Relaxed structures from a DFT study of As on O's site at the threading screw (c-type) dislocation in ZnO (P63mc)

They can include metastable forms and reference structures, such as a clean host or a free molecule. Learned potentials proposed many of the starting structures, and made any amorphous part.

The defect in the dipole's cell (AsO335Zn336, charge -1), relaxed in r2SCAN:
672
Lattice="17.7143 -19.567 2.6031 20.9673 19.567 -2.603 0 0 10.4225" pbc="T T T"
O 27.655 12.134 -1.499
O 18.068 12.089 -1.367
O 21.245 12.133 -1.252
O 24.455 12.143 -1.298
O 16.511 14.835 -1.335
O 19.646 14.952 -1.12
O 22.856 14.955 -1.088
Zn 14.757 10.215 -1.034
Zn 27.705 10.253 -0.927
Zn 16.39 7.467 -0.844
Zn 26.086 7.457 -0.805
Zn 18.009 10.22 -0.771
Zn 16.403 12.947 -0.808
O 21.244 17.762 -0.816
Zn 19.604 7.436 -0.669
Zn 22.831 7.473 -0.654
Zn 21.225 10.254 -0.67
Zn 24.468 10.259 -0.725
Zn 26.099 13.05 -0.707
Zn 17.981 4.647 -0.585
Zn 24.442 4.712 -0.562
Zn 19.62 13.047 -0.62
Zn 22.857 13.05 -0.586
Zn 21.215 4.663 -0.496
Zn 18.005 15.833 -0.491
Zn 21.244 15.838 -0.379
O 35.593 1.849 -0.23
O 5.119 4.646 -0.104
O 32.259 1.902 0.001
Zn 24.415 -0.857 0.12
Zn 1.862 0.901 0.111
Zn 5.108 0.891 0.103
O 8.296 4.768 0.092
Zn 14.59 -0.887 0.179
Zn 8.308 0.846 0.191
Zn 37.278 0.893 0.17
O 9.763 2.126 0.171
O 34.027 4.658 0.219
Zn 33.907 0.895 0.277
O 9.986 7.447 0.433
Zn 16.348 -3.662 0.511
Zn 6.72 3.659 0.507
Zn 26.09 -3.629 0.551
O 11.641 4.638 0.609
O 11.596 10.243 0.602
Zn 11.534 1.536 0.748
O 30.793 4.655 0.686
O 30.986 -4.688 0.816
As 29.038 -1.514 0.778
O 13.21 7.453 0.801
Zn 13.131 -3.584 0.852
Zn 32.47 3.607 0.931
Zn 9.822 3.916 0.932
Zn 8.273 6.569 0.867
O 29.237 7.456 0.892
O 14.816 10.245 0.946
Zn 27.613 -6.588 0.973
O 8.284 -4.608 1.084
O 13.443 1.988 1.075
O 27.599 4.629 1.104
O 14.829 4.688 1.14
O 16.424 7.454 1.133
O 27.633 10.252 1.05
Zn 11.571 -6.493 1.236
Zn 29.234 -3.886 1.168
O 9.958 -1.713 1.197
Zn 11.534 6.513 1.23
O 26.017 7.451 1.17
O 18.026 10.262 1.206
O 16.424 13.07 1.169
O 32.874 -2.045 1.33
O 29.256 1.732 1.254
Zn 30.913 6.503 1.333
O 19.609 7.432 1.309
O 22.817 7.447 1.325
O 21.222 10.267 1.307
O 24.428 10.279 1.253
O 26.045 13.096 1.274
Zn 9.956 -9.313 1.369
Zn 30.868 -6.582 1.386
O 5.109 -4.608 1.405
O 17.987 4.602 1.394
O 24.431 4.614 1.419
Zn 13.14 9.317 1.412
O 19.631 13.088 1.359
O 22.834 13.089 1.391
Zn 9.978 -3.689 1.502
O 21.205 4.615 1.483
Zn 29.304 9.319 1.521
O 18.038 15.901 1.49
Zn 8.356 -6.505 1.607
O 6.717 -1.807 1.579
O 26.067 1.775 1.604
Zn 29.285 3.708 1.551
Zn 14.767 12.093 1.602
O 21.24 15.893 1.599
O 3.506 -1.805 1.749
Zn 31.149 -1.538 1.67
O 16.35 1.762 1.656
O 19.588 1.799 1.729
O 22.83 1.8 1.716
Zn 13.142 3.816 1.658
Zn 27.685 6.519 1.67
Zn 14.752 6.574 1.665
Zn 16.378 9.325 1.728
Zn 27.672 12.086 1.742
Zn 32.554 -3.942 1.82
O 35.747 -1.788 1.751
Zn 26.065 9.317 1.785
Zn 17.973 6.507 1.906
Zn 24.453 6.527 1.927
Zn 19.607 9.309 1.901
Zn 22.84 9.326 1.922
Zn 18.003 12.111 1.872
Zn 24.463 12.125 1.934
Zn 16.396 14.9 1.903
Zn 6.768 -3.736 2.004
Zn 16.33 3.713 1.991
Zn 26.097 3.744 2.019
Zn 21.214 6.52 1.999
Zn 21.229 12.117 1.981
O 17.931 -0.999 2.071
O 21.22 -0.985 2.06
O 24.543 -1.008 2.106
O 1.868 0.983 2.093
O 5.132 0.986 2.089
Zn 19.62 14.906 2.114
Zn 22.853 14.907 2.145
Zn 3.519 -3.73 2.18
O 14.565 -1.054 2.21
Zn 11.076 -0.646 2.246
Zn 27.633 0.832 2.214
O 8.354 1.015 2.19
O 37.278 0.993 2.152
Zn 19.579 3.727 2.165
Zn 22.827 3.729 2.16
Zn 8.274 -0.925 2.271
Zn 14.626 0.954 2.282
O 33.921 1.034 2.314
O 19.578 -14.92 2.445
O 19.586 -3.757 2.352
O 22.847 -3.759 2.367
O 28.007 -1.163 2.417
Zn 5.134 -0.955 2.446
Zn 30.378 0.666 2.385
Zn 17.957 0.941 2.442
Zn 24.444 0.949 2.427
Zn 21.243 17.687 2.421
O 16.31 -14.923 2.538
O 16.329 -3.757 2.488
O 26.116 -3.762 2.547
Zn 1.901 -0.946 2.505
Zn 34.141 -0.931 2.473
Zn 37.356 -0.943 2.526
Zn 21.205 0.949 2.466
O 6.747 3.753 2.496
O 17.959 -12.135 2.631
O 21.204 -12.124 2.605
O 19.586 -9.328 2.636
O 17.97 -6.531 2.601
O 21.209 -6.529 2.551
O 24.418 -12.09 2.729
O 16.354 -9.339 2.749
O 22.817 -9.311 2.676
O 24.462 -6.537 2.665
O 11.543 1.121 2.691
O 14.719 -12.114 2.812
O 14.73 -6.573 2.806
O 13.084 -3.8 2.838
Zn 16.294 -1.81 2.839
Zn 19.574 -1.833 2.779
Zn 22.848 -1.834 2.783
Zn 3.5 1.825 2.815
O 8.342 6.559 2.843
O 26.068 -9.35 2.878
O 27.692 -6.591 2.949
Zn 26.135 -1.844 2.931
Zn 6.719 1.821 2.918
Zn 35.662 1.822 2.934
O 9.945 3.844 2.883
O 32.45 3.819 2.915
Zn 17.962 -15.886 3.022
Zn 21.199 -15.892 3.001
O 13.106 -9.317 3.009
O 9.984 9.305 3.04
O 11.471 -12.111 3.112
Zn 17.979 -4.623 3.109
Zn 21.206 -4.623 3.052
Zn 24.433 -4.629 3.139
Zn 5.096 4.623 3.118
Zn 14.723 -15.904 3.186
Zn 19.589 -13.089 3.186
Zn 22.802 -13.093 3.236
Zn 19.596 -7.445 3.222
O 11.496 -6.507 3.215
O 29.347 -3.844 3.186
Zn 9.818 1.913 3.218
O 11.596 6.489 3.212
Zn 16.363 -13.091 3.287
Zn 17.991 -10.279 3.298
Zn 21.198 -10.267 3.266
O 9.886 -9.307 3.346
Zn 16.395 -7.461 3.342
Zn 22.806 -7.432 3.257
Zn 14.78 -4.674 3.308
O 30.846 6.517 3.311
Zn 24.39 -10.245 3.395
O 30.947 -6.543 3.372
Zn 13.197 -1.938 3.402
Zn 8.249 4.672 3.399
Zn 34.142 4.686 3.393
O 13.206 9.283 3.391
Zn 13.144 -13.07 3.527
Zn 14.771 -10.259 3.48
Zn 26.007 -7.476 3.458
Zn 27.596 -4.711 3.462
O 9.773 -3.837 3.471
O 31.018 -1.054 3.516
Zn 32.575 1.958 3.482
O 29.066 3.913 3.511
O 29.247 9.328 3.5
Zn 13.171 -7.45 3.638
O 8.255 -6.543 3.586
O 13.135 3.579 3.625
O 14.784 6.453 3.638
O 27.588 6.597 3.649
O 14.83 12.091 3.578
Zn 27.636 -10.256 3.665
Zn 9.919 7.431 3.652
O 16.414 9.279 3.704
O 27.635 12.12 3.719
Zn 11.555 -10.261 3.783
Zn 29.25 -7.457 3.81
Zn 11.551 -4.622 3.81
O 32.569 -3.652 3.793
O 26.017 9.352 3.762
Zn 11.535 10.231 3.832
O 18.032 12.112 3.847
Zn 29.355 -2.005 3.852
Zn 11.471 4.632 3.862
Zn 30.881 4.611 3.86
O 17.997 6.461 3.882
O 24.408 6.508 3.904
O 19.621 9.294 3.877
O 22.825 9.322 3.899
O 24.443 12.159 3.912
O 16.437 14.94 3.876
Zn 9.955 -7.453 4.001
Zn 30.926 -4.711 4.036
O 6.688 -3.644 3.992
O 11.351 -1.374 3.962
O 30.663 1.599 3.973
O 16.364 3.641 3.968
O 25.996 3.691 3.996
O 21.208 6.487 3.974
O 21.234 12.133 3.959
O 19.579 3.675 4.14
O 22.788 3.679 4.137
Zn 13.118 7.426 4.051
Zn 29.304 7.456 4.102
O 19.632 14.945 4.095
O 22.852 14.962 4.124
O 3.479 -3.671 4.159
O 27.47 0.78 4.245
Zn 14.753 10.218 4.186
Zn 9.564 -2.141 4.34
O 8.188 -0.789 4.251
O 14.602 0.835 4.279
Zn 12.759 1.719 4.344
Zn 28.817 2.197 4.329
Zn 14.68 4.601 4.331
Zn 27.689 10.24 4.292
Zn 8.282 -4.761 4.369
O 5.074 -0.875 4.424
O 17.922 0.886 4.416
O 21.162 0.892 4.442
O 24.347 0.876 4.397
Zn 27.58 4.816 4.416
Zn 16.346 7.421 4.363
Zn 26.027 7.509 4.415
Zn 17.981 10.231 4.433
Zn 16.374 13.029 4.381
O 21.249 17.759 4.401
O 1.877 -0.885 4.483
O 37.348 -0.88 4.503
O 34.14 -0.836 4.459
Zn 19.576 7.438 4.538
Zn 21.21 10.251 4.541
Zn 24.442 10.28 4.489
Zn 26.09 13.062 4.506
Zn 5.117 -4.652 4.632
Zn 17.927 4.635 4.628
Zn 24.401 4.684 4.629
Zn 22.812 7.468 4.554
Zn 19.606 13.038 4.596
Zn 22.843 13.056 4.628
Zn 32.434 -1.808 4.653
Zn 21.179 4.663 4.713
Zn 17.991 15.811 4.742
O 16.341 -1.88 4.826
O 19.575 -1.882 4.758
O 22.813 -1.897 4.761
O 3.535 1.876 4.795
Zn 16.228 1.851 4.786
Zn 25.945 1.908 4.833
Zn 21.235 15.834 4.834
Zn 6.691 -1.87 4.903
O 26.092 -1.882 4.926
O 6.828 1.861 4.901
O 35.732 1.897 4.918
O 17.96 -15.81 5.001
O 21.21 -15.82 4.98
O 21.209 -4.657 5.033
Zn 3.491 -1.881 4.99
Zn 35.727 -1.894 4.952
Zn 19.531 1.878 4.952
Zn 22.763 1.894 4.969
O 17.961 -4.652 5.088
O 24.459 -4.667 5.124
O 10.162 1.876 5.15
O 5.156 4.638 5.1
O 14.71 -15.809 5.164
O 19.593 -13.04 5.164
O 22.826 -13.04 5.216
O 21.211 -10.244 5.245
O 19.592 -7.448 5.201
O 22.83 -7.445 5.236
O 16.347 -13.035 5.265
O 17.984 -10.26 5.275
O 16.381 -7.485 5.319
O 14.789 -4.773 5.287
Zn 17.965 -0.89 5.291
Zn 21.192 -0.899 5.275
Zn 24.406 -0.887 5.276
Zn 1.908 0.903 5.324
Zn 5.162 0.892 5.319
Zn 17.963 -17.731 5.441
O 24.434 -10.247 5.37
O 26.053 -7.497 5.435
O 27.651 -4.775 5.436
O 13.324 -2.129 5.376
Zn 14.774 -0.845 5.393
Zn 8.504 0.882 5.395
Zn 37.361 0.899 5.373
O 8.411 4.644 5.368
O 34.148 4.774 5.374
O 13.116 -12.985 5.502
O 14.735 -10.226 5.458
Zn 27.611 -0.792 5.531
Zn 34.196 0.86 5.546
O 32.694 2.083 5.46
O 13.103 -7.452 5.62
Zn 19.591 -3.677 5.585
Zn 22.817 -3.687 5.606
O 10.002 7.437 5.63
Zn 19.592 -14.942 5.677
Zn 16.362 -3.662 5.7
Zn 6.746 3.656 5.738
Zn 16.367 -14.941 5.773
Zn 21.199 -12.124 5.837
O 11.496 -10.246 5.762
O 29.332 -7.467 5.793
Zn 17.992 -6.48 5.827
Zn 21.201 -6.484 5.783
O 11.447 -4.64 5.807
Zn 26.042 -3.704 5.759
O 29.196 -1.963 5.794
O 11.633 4.641 5.834
O 11.594 10.238 5.809
Zn 17.992 -12.137 5.864
Zn 19.597 -9.303 5.869
Zn 22.8 -9.296 5.914
Zn 24.421 -6.494 5.893
O 30.819 4.67 5.859
Zn 14.786 -12.106 6.034
Zn 24.388 -12.117 5.978
Zn 16.403 -9.331 5.985
O 9.881 -7.451 5.983
O 31.003 -4.687 6.015
Zn 11.556 -1.537 5.957
Zn 30.891 1.55 5.984
O 13.197 7.44 6.026
Zn 26.016 -9.349 6.112
Zn 14.813 -6.575 6.059
Zn 13.267 -3.921 6.131
Zn 9.961 3.578 6.074
Zn 8.331 6.482 6.062
O 29.235 7.489 6.086
Zn 13.166 -9.321 6.237
Zn 27.611 -6.594 6.203
Zn 29.216 -3.938 6.199
Zn 32.618 3.907 6.188
O 14.803 10.254 6.161
O 8.263 -4.685 6.342
O 9.649 -1.989 6.283
O 29.005 2.068 6.257
O 14.804 4.612 6.303
O 16.401 7.439 6.338
O 27.647 10.3 6.27
Zn 11.557 -12.124 6.351
Zn 11.557 -6.518 6.418
O 13.129 1.714 6.411
O 27.586 4.737 6.385
O 26.005 7.504 6.392
O 18.021 10.246 6.408
O 16.439 13.031 6.356
Zn 11.521 6.487 6.468
Zn 30.914 6.543 6.507
O 19.602 7.438 6.516
O 22.801 7.475 6.53
O 21.215 10.282 6.517
O 24.424 10.305 6.467
O 26.057 13.118 6.485
Zn 9.956 -9.323 6.576
Zn 30.87 -6.557 6.646
O 5.104 -4.596 6.611
O 17.978 4.618 6.609
O 24.382 4.673 6.604
Zn 13.137 9.309 6.623
O 19.626 13.097 6.573
O 22.836 13.103 6.605
O 32.555 -1.747 6.657
Zn 13.114 3.687 6.722
O 21.193 4.632 6.691
Zn 29.313 9.349 6.732
O 18.018 15.917 6.721
O 16.367 1.812 6.781
O 25.964 1.872 6.799
Zn 14.737 6.504 6.837
Zn 14.75 12.117 6.793
O 21.238 15.901 6.81
Zn 8.343 -6.575 6.856
Zn 9.95 -3.82 6.861
O 6.746 -1.761 6.875
O 35.765 -1.823 6.937
O 19.572 1.818 6.932
O 22.796 1.832 6.946
Zn 29.302 3.901 6.885
Zn 27.678 6.626 6.929
Zn 16.363 9.315 6.925
Zn 32.464 -3.734 6.962
O 3.513 -1.799 6.971
Zn 26.07 9.375 7.006
Zn 17.965 6.522 7.113
Zn 24.438 6.569 7.139
Zn 19.607 9.313 7.11
Zn 22.836 9.349 7.134
Zn 18.01 12.09 7.078
Zn 24.473 12.153 7.147
Zn 16.414 14.837 7.107
Zn 6.765 -3.714 7.204
Zn 16.324 3.739 7.213
Zn 26.037 3.815 7.201
Zn 21.209 6.533 7.208
Zn 21.23 12.131 7.193
O 17.937 -0.981 7.278
O 21.171 -0.971 7.258
O 24.364 -0.957 7.258
O 1.899 0.984 7.306
O 5.169 0.998 7.302
Zn 19.612 14.92 7.324
O 17.995 -17.68 7.421
Zn 3.517 -3.726 7.4
O 14.725 -1.011 7.393
O 37.326 0.986 7.36
O 8.531 1.052 7.428
Zn 27.718 1.246 7.414
Zn 19.573 3.741 7.37
Zn 22.816 3.757 7.382
Zn 22.86 14.926 7.355
Zn 8.469 -0.956 7.497
Zn 12.012 0.646 7.46
Zn 14.813 0.927 7.478
O 34.117 0.99 7.532
O 19.587 -3.751 7.567
O 22.834 -3.754 7.591
O 27.546 -0.857 7.627
Zn 17.951 0.959 7.639
Zn 21.228 17.698 7.627
O 19.61 -14.915 7.656
O 16.339 -3.754 7.691
O 26.069 -3.813 7.749
Zn 34.208 -0.959 7.663
Zn 1.903 -0.945 7.723
Zn 5.143 -0.941 7.673
Zn 37.358 -0.949 7.739
Zn 31.399 -0.631 7.652
Zn 21.182 0.959 7.672
Zn 24.426 0.981 7.65
O 6.765 3.754 7.716
O 16.359 -14.902 7.753
O 17.983 -12.126 7.842
O 21.226 -12.132 7.816
O 19.598 -9.331 7.848
O 17.977 -6.533 7.808
O 21.211 -6.538 7.763
O 22.832 -9.336 7.892
O 24.447 -6.558 7.874
O 11.54 -1.118 7.903
O 14.762 -12.069 8.013
O 24.462 -12.14 7.952
O 16.372 -9.324 7.961
O 14.749 -6.559 8.035
Zn 29.161 -1.957 7.955
Zn 25.846 -1.916 8.027
Zn 19.557 -1.828 8.002
Zn 22.757 -1.83 8.018
O 30.902 1.142 7.955
Zn 3.532 1.834 8.022
O 8.357 6.567 8.036
O 26.069 -9.367 8.088
O 13.141 -3.844 8.083
Zn 16.356 -1.823 8.115
Zn 6.803 1.806 8.066
O 10.008 3.797 8.061
O 32.505 3.863 8.144
Zn 17.995 -15.879 8.237
Zn 21.228 -15.89 8.211
O 13.113 -9.302 8.217
O 27.666 -6.6 8.175
O 29.243 -3.883 8.205
Zn 35.755 1.835 8.21
O 11.495 -12.086 8.334
Zn 17.986 -4.629 8.312
Zn 21.197 -4.635 8.264
Zn 5.116 4.619 8.34
O 9.977 9.304 8.251
Zn 14.769 -15.884 8.387
Zn 19.606 -13.088 8.4
Zn 19.598 -7.451 8.435
O 11.494 -6.486 8.401
Zn 24.396 -4.664 8.377
Zn 13.265 -1.914 8.425
O 11.593 6.5 8.448
Zn 16.383 -13.074 8.496
Zn 22.82 -13.104 8.454
Zn 18.001 -10.276 8.514
Zn 21.205 -10.277 8.48
Zn 22.799 -7.458 8.473
Zn 32.639 1.941 8.491
Zn 8.312 4.667 8.536
O 30.857 6.531 8.489
Zn 24.406 -10.285 8.605
O 9.891 -9.275 8.557
Zn 16.412 -7.457 8.57
O 30.913 -6.499 8.62
Zn 14.837 -4.675 8.595
Zn 9.894 1.934 8.621
O 13.204 9.295 8.602
Zn 14.785 -10.226 8.697
Zn 25.99 -7.498 8.673
Zn 27.566 -4.717 8.708
O 13.319 3.834 8.691
Zn 34.2 4.688 8.671
O 29.255 9.317 8.71
Zn 13.199 -12.988 8.756
Zn 13.169 -7.433 8.838
O 8.306 -6.446 8.83
O 9.95 -3.577 8.829
O 29.327 3.669 8.843
O 14.837 6.539 8.817
O 14.842 12.083 8.775
Zn 27.639 -10.274 8.873
O 32.584 -3.805 8.929
O 27.657 6.503 8.897
Zn 9.915 7.433 8.874
O 16.434 9.307 8.904
Zn 11.559 -10.231 8.996
Zn 29.239 -7.46 9.016
Zn 11.541 4.612 9.035
O 26.046 9.32 8.98
Zn 11.528 10.223 9.045
Zn 11.615 -4.633 9.061
O 30.675 -1.58 9.141
Zn 30.993 4.68 9.133
O 18.019 6.471 9.094
O 24.425 6.525 9.113
O 19.643 9.286 9.088
O 22.837 9.324 9.11
Zn 9.972 -7.426 9.235
Zn 30.802 -4.604 9.218
O 6.719 -3.635 9.182
O 11.741 1.374 9.179
O 16.407 3.642 9.202
O 26.015 3.768 9.171
O 21.23 6.486 9.186
Zn 13.135 7.435 9.242
O 27.764 1.28 9.349
O 19.619 3.673 9.349
Zn 29.329 7.453 9.339
O 3.497 -3.666 9.377
O 22.832 3.691 9.36
Zn 8.405 -4.599 9.535
O 8.476 -0.834 9.495
O 14.909 0.786 9.46
Zn 6.745 -7.415 9.551
Zn 10.321 -1.72 9.554
O 5.149 -0.885 9.649
O 34.053 -0.858 9.626
O 18.028 0.874 9.618
O 24.495 0.911 9.632
Zn 29.706 1.824 9.615
Zn 13.531 2.135 9.555
Zn 27.749 4.638 9.553
Zn 14.812 4.752 9.589
O 1.885 -0.892 9.7
O 37.311 -0.886 9.715
Zn 27.47 -0.56 9.718
O 21.236 0.89 9.651
Zn 5.155 -4.626 9.846
Zn 32.504 -2.053 9.778
O 19.562 -1.876 9.983
O 22.825 -1.867 9.999
O 26.029 -1.851 10.026
Zn 6.849 -1.848 10.006
O 3.487 1.873 10.003
Zn 26.078 2.029 10.048
O 16.266 -1.865 10.099
O 6.736 1.877 10.054
Zn 16.409 1.866 10.107
O 17.979 -15.81 10.218
O 21.226 -15.811 10.19
O 21.215 -4.646 10.244
Zn 3.531 -1.867 10.19
Zn 35.665 -1.861 10.194
Zn 19.615 1.879 10.171
Zn 22.849 1.889 10.156
O 17.941 -4.643 10.294
O 14.735 -15.81 10.376
O 19.595 -13.03 10.378
O 22.829 -13.041 10.431
O 19.584 -7.436 10.414
O 24.499 -4.638 10.355
O 12.933 -1.879 10.357
O 16.353 -13.024 10.476
O 17.972 -10.238 10.491
O 21.209 -10.236 10.458
O 16.343 -7.437 10.545
O 22.835 -7.43 10.45
Zn 17.93 -0.894 10.511
Zn 21.182 -0.893 10.502
O 24.432 -10.244 10.579
O 26.049 -7.493 10.648
O 14.682 -4.648 10.564
Zn 17.999 -17.731 10.658
O 13.135 -12.993 10.731
O 14.733 -10.217 10.674
O 27.704 -4.749 10.692
O 13.09 -7.439 10.817
Zn 19.584 -3.68 10.796
Zn 22.831 -3.679 10.811
Zn 19.609 -14.933 10.889
Zn 16.389 -14.928 10.979
Zn 21.206 -12.118 11.049
O 11.5 -10.234 10.973
O 29.322 -7.485 10.998
Zn 17.983 -6.47 11.047
Zn 21.2 -6.476 10.997
O 11.458 -4.641 11.033
Zn 17.995 -12.12 11.076
Zn 19.595 -9.294 11.082
Zn 22.803 -9.288 11.122
Zn 24.428 -6.475 11.107
Zn 24.401 -12.12 11.176
Zn 16.39 -9.295 11.198
O 9.892 -7.438 11.21
Zn 14.8 -12.092 11.259
Zn 26.013 -9.346 11.323
Zn 14.76 -6.489 11.255
Zn 13.167 -9.299 11.452
Zn 11.569 -12.109 11.555
O 17.931 -17.696 12.639
